Simulation summary

Task: estimate the r2SCAN result for CaPtSe₆ (space group P1̄) (remark: doubtful).
Answer: CBM effective mass 0.43 m_0

Q: What does HSE06 give for K2CdSnS4 (space group C2) (-0.8% uniaxial strain along [010])?
A: The computed electronic band gap is 2.95 eV.
When unstrained K2CdSnS4 (monoclinic) is measured, the band gap is 2.2 eV.

Q: What does rev-vdW-DF2 give for PdAlSn (space group F4̄3m) (remark: without LO-TO splitting)?
A: The highest phonon wavenumber at q = 0 (without LO–TO splitting) is 205 cm^-1.

Q: What does r²SCAN+D3(BJ) give for H2Sb2ZrO6 (space group P-3m1)?
A: The computed electronic band gap is 3.85 eV.

Task: estimate the BEEF-vdW result for SrAg₂Al₃ (space group P6/mmm).
Answer: mean atomic volume 20.8 Å3/atom

Task: estimate the PET-MAD-S 1.6 (machine-learned potential) result for PdPtAu2Cu2In2 (space group C222).
Answer: Voigt–Reuss–Hill shear modulus 29.78 GPa, Young's modulus (Voigt–Reuss–Hill average) 82.91 GPa, highest phonon frequency at q = 0 for the cell used in the calculation 187.1 cm^-1, mixing energy relative to PtAuCuIn and PdAuCuIn in the I4̄m2 structure -1.101 meV per atom, polycrystalline Poisson's ratio ν (Hill average) 0.392 and polycrystalline longitudinal elastic wave velocity vl 3.507 km/s

Task: estimate the LDA result for SnPbGe2Te6 (space group P312).
Answer: ΔEf -0.13 eV atom⁻¹

Task: estimate the HSE06 result for Al₂MoNi (space group Cmmm).
Answer: density of electronic states g(E) within roughly 0.4 eV on either side of the Fermi level 0.338 states/eV per atom and highest phonon frequency at q = 0 for the cell used in the calculation 348.0 cm^-1

Task: estimate the rev-vdW-DF2 result for NbZrCN (space group R3m).
Answer: density of electronic states g(E) within roughly 0.2 eV on either side of the Fermi level 0.334 states/eV per atom and Fermi velocity averaged over the Fermi surface 6.617 10⁵ m/s

Task: estimate the PET-OMat-S (machine-learned potential) result for CaAg₂SnSe₄ (space group I4̄) (remark: without LO-TO splitting).
Answer: highest phonon wavenumber at q = 0 (without LO–TO splitting) 210 cm^-1

Q: What does r2SCAN give for rhombohedral EuOF?
A: The mean atomic volume is 14.0 Å3/atom.

Task: estimate the DD-r²SCANH result for Cs2LiLuCl6 (space group Fm-3m).
Answer: computed electronic band gap 8.54 eV